[HISS] WTaS3Se (Pm), neutral interstitial hydrogen, 24-atom cell: density of states within about 0.4 eV of the Fermi energy = 0.231 states/eV per atom
[r²SCAN] Hf2GaSi2 (C2/m): density of states within about 0.4 eV of the Fermi energy = 0.382 states/eV per atom
[PBEsol] Mg4LaZn8 (C2/m), Li substituting for Mg, 1 in 8: density of states within about 0.4 eV of the Fermi energy = 0.311 states/eV per atom
[OFR2] Zn3AuSr4 (Pmm2), platinum at the gold position, 1 in 4: density of states within about 0.4 eV of the Fermi energy = 0.767 states/eV per atom
[PBEsol] Ag2CoSn3Se8 (R-3m), neutral Se-on-Ag antisite, 28-atom cell: density of states within about 0.4 eV of the Fermi energy = 0.261 states/eV per atom, total spin magnetic moment of the cell = 0.000 μB, largest atomic spin magnetic moment = 0.000 μB
[mBEEF] Al3Ga2N4P (R3m), neutral nitrogen monovacancy (site 2 of 4), 30-atom cell: density of states within about 0.4 eV of the Fermi energy = 0.126 states/eV per atom
[HSE06] GaTi2C (R3m): density of states within about 0.4 eV of the Fermi energy = 0.258 states/eV per atom, Voigt–Reuss–Hill shear modulus = 120.8 GPa, Young's modulus (Voigt–Reuss–Hill average) = 286.7 GPa, elastic tensor component C11 = 343.6 GPa, elastic tensor component C12 = 73.69 GPa, elastic tensor component C13 = 60.12 GPa
[PBEsol] titanium aluminide (Pmma), hafnium at the titanium position (next to 6 Al and 6 Ti), 1 in 16: density of states within about 0.4 eV of the Fermi energy = 0.974 states/eV per atom
[HSE06] Mo3Ta5 (P4/mmm), neutral tantalum monovacancy (site 3 of 3), 32-atom cell: density of states within about 0.4 eV of the Fermi energy = 0.789 states/eV per atom
[r²SCAN] TaNiSr2O6 (I4/m), neutral tantalum on the strontium site, 40-atom cell: density of states within about 0.4 eV of the Fermi energy = 0.165 states/eV per atom, spin polarization near EF = 42.46 %, total spin magnetic moment of the cell = 7 μB, largest atomic spin magnetic moment = 1.515 μB
[PBEsol] Zn2PtCo (P4/mmm), neutral cobalt monovacancy, 32-atom cell: density of states within about 0.4 eV of the Fermi energy = 0.740 states/eV per atom, spin polarization near EF = -56.38 %, total spin magnetic moment of the cell = 5.71 μB, largest atomic spin magnetic moment = 1.300 μB
[r²SCAN] YNb2Pd9 (I4/mmm), Co substituting for Pd (site 1 of 4), 1 in 18: density of states within about 0.4 eV of the Fermi energy = 0.438 states/eV per atom, spin polarization near EF = -11.00 %, total spin magnetic moment of the cell = 1.728 μB, largest atomic spin magnetic moment = 1.887 μB